Cd2Mg (Fmmm)
functional: BLYP
calculated bandgap energy: 0.00 eV

Sc6Se5S (C2/m)
functional: DFT (LDA)
DOS within ~0.4 eV of EF: 0.382 states/eV per atom

BaFeSi3 (I4mm), neutral missing Fe atom (VFe), 25-atom supercell, elemental reference states
functional: vdW-DF2
remark: doubtful: it includes the strain energy of another functional's geometry
energy of formation: -0.17 eV

Hf2N3Sc (P-3m1), (10-10) surface plane, 13.7 Å thick film
functional: hybrid DFT (HSE06)
calculated bandgap energy: 0.00 eV